Simulation summary

r2SCAN+rVV10//rev-vdW-DF2 run on decomposition of surface-bound BHCl₂ to surface-bound BCl₂ and hydrogen adatom on Ru(0001) (remark: not checked against measurements) finished: ΔE_rxn (species adsorbed separately) = 0.03 eV
rev-vdW-DF2 run on the reaction CH3C(O)2CHC(CH3)O* → acac* + O* on Mo(110), acac: acetylacetonate (remark: not checked against measurements) finished: ΔE_rxn (species adsorbed separately) = -1.33 eV
HSE06-D3(BJ)//r2SCAN+rVV10 run on amorphous SiO₂ with 4.1×10¹⁴ OH/cm², reaction O-H* + Mo(NtBu)2(NMe2)2 → O-Mo(NtBu)2(NMe2)* + HNMe2 (Mo(NtBu)2(NMe2)2 = bis(tert-butylimido)bis(dimethylamido)molybdenum) at a full inhibitor layer of bis(dimethylamino)dimethylsilane (bound by SiMe2(NMe2)2 + H* → SiC4H12N* + C2H7N; 2.1 per nm²), less one molecule per cell,, simulation cell cross-section 1.45 nm² (remark: not checked against measurements; one patch of a glass that a learned potential made; the reference layer relaxed to a lower form; the slab has a lower form) finished: final-state energy with products adsorbed, relative to reactants at infinite separation = -1.30 eV, ΔE_r for non-interacting reactants going to non-interacting products = -0.91 eV
rev-vdW-DF2 run on decomposition of surface-bound RhCl₂ to surface-bound RhCl and chlorine adatom on Rh(211) (remark: this method puts whole depositions too far uphill) finished: ΔE_rxn (species adsorbed separately) = -0.36 eV
r2SCAN+rVV10//rev-vdW-DF2 run on reaction Hhfac* → hfac* + H* on Ir(111), Hhfac: hexafluoroacetylacetone (enol), hfac: hexafluoroacetylacetonate (remark: not checked against measurements) finished: ΔE_rxn (species adsorbed separately) = -0.03 eV